DFT results

AlScIn2N4 [P2/m] / DFT (r2SCAN) / electron effective mass 0.18 m_e
Ag3NaCl3Br [P4/mmm, No. 123] / r2SCAN+D3(BJ)-ATM / mean electronic relative permittivity 4.163 / long-wavelength refractive index (mean over directions) 2.040
BiZrLaO6 [P312, No. 149] / DFT (PBEsol) / shear modulus (Hill average) 46.66 GPa / Young's modulus (Hill average) 124.2 GPa / elastic constant C11 217.4 GPa / elastic constant C12 118.2 GPa / elastic constant C13 89.28 GPa
Ru3LaSr2O9 [P-3m1, No. 164] / DFT (r2SCAN) / volume 12.3 Å³/atom
Eu2NiPdZn2Al4 [Amm2] / PBEsol+U / magnetic moment 1.43 μB/atom
In6AlAsSb6 [Imm2] / DFT (r2SCAN) / volume 33.2 Å³/atom
MgP4 [P2_1/c, No. 14] / DFT (PBEsol) / bulk modulus 62 GPa
BaO2 [Cmcm, No. 63] / DFT (PBEsol) / shear modulus (Hill average) 13.36 GPa / Young's modulus (Hill average) 35.18 GPa / Poisson's ratio (Hill average) 0.316 / longitudinal speed of sound in a polycrystal 3.237 km/s / transverse speed of sound in a polycrystal 1.679 km/s
SnAlZn4La6 [I4/mmm, No. 139] / SevenNet-l3i5 (machine-learned potential) / lowest optical phonon at the zone centre (negative if imaginary) 47.07 cm⁻¹
B3P2Sb [P3m1] / PET-OMat-S (machine-learned potential) / mean lattice thermal conductivity at 300 K 113.3 W/(m K) / lattice thermal conductivity across the c axis at 300 K 140.2 W/(m K) / lattice thermal conductivity along the c axis at 300 K 59.56 W/(m K) / mean lattice thermal conductivity at 300 K with a single isotope of each element 127.4 W/(m K)
ordered ZnS0.2Te0.8 [R3m, No. 160] / r2SCAN+SOC / hole mass (harmonic mean over directions) 0.211 m_e
InCu2Ta [Fm-3m, No. 225], +3% biaxial strain in the (110) plane / r2SCAN+SOC / calculated band gap 0.00 eV
In4N2PAs [Pm, No. 6], +2.25% shear strain between [010] and [001] / DFT (LDA) / calculated band gap 0.00 eV
ordered AlTe0.75Se0.25At [P1, No. 1], at 2 GPa / TASK / calculated band gap 2.32 eV
Ga3InAs3N [Pm, No. 6], +2.4% uniaxial strain along [001] / DFT (PBEsol) / lowest optical phonon at the zone centre (negative if imaginary) 50.13 cm⁻¹
IrRh3 [Pm-3m, No. 221], -3% uniaxial strain along [001] / DFT (r2SCAN) / lowest optical phonon at the zone centre (negative if imaginary) 147.7 cm⁻¹